At the DFT-r2SCAN level, PtZn₃ (100) (Pmmn, #59) (8.7 Å film) shows a surface energy σ of 1.1 J m⁻².
According to DFT-r2SCAN, Ta2Mo (I4/mmm) has a density of states N(E) averaged over approximately EF ± 0.2 eV of 0.929 states/eV per atom and a ⟨vF⟩ of 4.929 10⁵ m/s.